formula, space group, system, method, remark, result, experiment
monoclinic Ga2Se3, -, "Ga-site Ti (site 2 of 2), 1 in 12", PBEsol+DMFT, -, largest long-lived d-shell local moment in the paramagnetic state 0.976 μ_B; largest equal-time local magnetic moment of any d shell 1.528 μ_B, -
LaPtSi2, Cmcm, -, r2SCAN, -, a-axis length 4.361 Å; cell parameter along the b axis 16.92 Å; c 4.268 Å, -
Zr3Pt4Sb4, I-42m, "neutral Sb vacancy (8-fold site), 33-atom cell, from the pure elements", r2SCAN, -, formation enthalpy 4.7 eV, -
Sr4Ca2SSe3Te2, C2/m, -, HSE06, -, calculated E_gap 2.6 eV, -
YSc5InN7, Cm, "neutral Y on the Sc site (site 3 of 5), 28-atom cell, from the pure elements", HSE06, doubtful: it includes the strain energy of another functional's geometry, formation enthalpy 0.7 eV, -
Ba6O5F (0 1 0), C2/m, 11.6 Å film, SevenNet-0 (machine-learned potential), -, γ_surf 0.6 J m⁻², -
HfSeH2, R3m, "neutral Hf vacancy, 32-atom cell", r2SCAN+D3(BJ), -, calculated E_gap (HOMO-LUMO) 0.000 eV, -
LaYO4, Cm, -, HSE06, -, E_f -3.0 eV/atom, -
Ti5Al2C3, R-3m, -, optB86b-vdW, -, N(E) within ~0.4 eV of EF 0.362 states/eV per atom, -
MgHgSe2, I-42d, "neutral Mg vacancy, 32-atom cell, from the pure elements", MS0, doubtful: it includes the strain energy of another functional's geometry, formation enthalpy 5.0 eV, -
RbMnI3, P-1, "Br substituting for I (4-fold site), 1 in 18", r2SCAN, -, calculated largest energy gap near the Fermi level 3.166 eV; calculated E_gap (HOMO-LUMO) 3.166 eV, -
NiAg3Al, Cm, -, PBEsol, -, N(E) within ~0.4 eV of EF 0.692 states/eV per atom, -
Co5Ge3, P63/mcm, -, HSE06, -, N(E) within ~0.4 eV of EF 0.214 states/eV per atom; spin polarization around the Fermi energy -19.72 %; largest atomic spin magnetic moment 1.615 μ_B, -
ordered TaSnS3.5Se0.5, P3m1, "neutral S on the Sn site (site 2 of 2), 48-atom cell", optB88-vdW, -, N(E) within ~0.4 eV of EF 0.310 states/eV per atom, -
ordered Zr0.8Ti0.2N, R-3m, -, revTPSS, -, N(E) within ~0.4 eV of EF 0.353 states/eV per atom, -
Ti3TaCoAl5 (1 1 0), P4mm, 4.0 Å film, r2SCAN+rVV10, -, magnetization M 0.4 μB/atom, -
ordered Hf2In0.25Ga0.75C, Imm2, -, PET-OMat-S (machine-learned potential), -, cell volume per atom 17 Å^3/atom, -
NiAs-type CoSb, P63/mmc, "(11-20) surface, 3.8 Å film", PBEsol, -, workfunction 4.6 eV, -
Mg4AuCu, I422, "neutral Au on the Mg site, 48-atom cell", r2SCAN, -, N(E) within ~0.4 eV of EF 0.339 states/eV per atom, -
RhIr2Te6, C2/m, "Ir-site Bi, 1 in 12", TM, -, N(E) within ~0.4 eV of EF 0.348 states/eV per atom, -
ordered In0.25Al0.75P0.625As0.375, P3m1, "neutral P vacancy (site 1 of 5), 48-atom cell, from the pure elements", r2SCAN+rVV10, -, formation enthalpy 4.6 eV, -
Y3Pt2Ni (1 0 1), P4/mmm, 13.0 Å film, MACE-MPA-0 (machine-learned potential), -, γ_surf 1.2 J m⁻², -
VZrCN, R-3m, "vanadium-site Mn, 1 in 8", r2SCAN, doubtful, N(E) within ~0.4 eV of EF 0.410 states/eV per atom; spin polarization around the Fermi energy 15.10 %; net magnetic moment of the simulation cell (spin only) 5.969 μ_B; largest atomic spin magnetic moment 3.042 μ_B, -
Ca2PtGe2, C2/m, "Ge-site Sb (4-fold site), 1 in 12", r2SCAN+SOC, -, N(E) within ~0.4 eV of EF 0.375 states/eV per atom, -
HfZrCS, P-6m2, -, MS0, -, N(E) within ~0.4 eV of EF 0.210 states/eV per atom, -
cubic LiI (1 1 0), -, 6.3 Å film, MS-PBEl, -, calculated E_gap 3.8 eV, "bulk LiI (NaCl structure, Fm-3m): band gap = 6.1 eV"
Sn2GeSSe5, Cm, -, r2SCAN+D3(BJ), doubtful: two programs disagree under rev-vdW-DF2, hole effective mass mh* harmonically averaged over directions 0.434 mₑ, -
ordered Cd0.2Hg0.8S0.2Se0.8, Imm2, "neutral Se vacancy (site 3 of 4), 30-atom cell, from the pure elements", HSE06, doubtful: it includes the strain energy of another functional's geometry, formation enthalpy 2.1 eV, -
BaSr3Sb2O (1 0 0), I4mm, 5.0 Å film, BLYP+D3, doubtful: it includes the strain energy of another functional's geometry, γ_surf 0.8 J m⁻², -
MnAl12, Im-3, "Mn-site Ta, 1 in 4", HSE06, -, N(E) within ~0.4 eV of EF 0.257 states/eV per atom, -
NbRuCu, I4mm, "Nb-site Ti, 1 in 9", PBEsol, -, N(E) within ~0.4 eV of EF 0.627 states/eV per atom, -
ordered GaTe0.125Se0.625S0.25, P1, -, r2SCAN+D3(BJ), -, calculated largest energy gap near the Fermi level 1.374 eV; calculated E_gap (HOMO-LUMO) 1.374 eV, -